DFT results

Within r2SCAN+rVV10, a single Ru adatom on Ta(110) with Cu in a quarter of its top layer (remark: the added element's arrangement is assumed) is found to have a nearest-neighbor Ta distance at the lowest-energy site of 2.39 angstrom, a height h at the preferred adsorption site, above the top atom of the clean surface of 1.26 angstrom, a net atomic charge from Bader analysis at the most stable site of -0.93 e and an adatom local spin magnetic moment, magnitude, by Hirshfeld analysis at the energetically most favourable site of 0.00 Bohr magnetons.